First-principles data

At the r²SCAN level, CaZn$_{2}$Al$_{2}$Ge$_{2}$ (#164) shows a theoretical density of 4.29 g/cm^3, an energy relative to the most stable decomposition products of 31 meV per atom, a cohesive energy of 3.17 eV/atom and a DOS at the Fermi level of 0.10 per eV per atom. At the r2SCAN+rVV10 level, PbCu$_{2}$MgSnTe$_{4}$ (#8) shows a magnetization M of 0.00 μ_B/atom. According to B3LYP, KNaO$_{2}$ (#194) has a ΔH$_{f}$ of -1.20 eV/atom. According to r²SCAN, V$_{6}$W$_{3}$Zn (#123) has a theoretical density of 10.83 g/cm^3, an energy relative to the most stable decomposition products of 33 meV per atom, a cohesive energy of 5.38 eV/atom and a DOS at the Fermi level of 0.82 per eV per atom. According to r²SCAN, V$_{5}$Ge$_{3}$N (#193) has a transport spin polarization (negative if minority spins dominate) of 0.00 %, a smallest unscreened plasma frequency for any polarisation direction of 1.91 eV, a maximum plasma frequency over all directions of 1.95 eV, a product of bulk resistivity and electron mean free path of 21.6 10⁻¹⁶ Ω m², a ρ$_{0λ}$ along the optimal transport axis of 21.0 10⁻¹⁶ Ω m² and a resistivity times electron mean free path along the axis where the product is largest of 22.9 10⁻¹⁶ Ω m². At the r²SCAN level, Mg$_{4}$TlPb$_{3}$ (#229) shows a magnetization M of 0.00 μ_B/atom. According to r2SCAN+rVV10, MgCdZn2Se4 (I-42m) has a compression modulus of 59 GPa. At the full matrix elements in PBEsol, on HSE06's bands level, VBO$_{4}$ (#82) (carriers: holes) shows a μ$_{h}$ from full matrix elements of 6 cm²/(V s).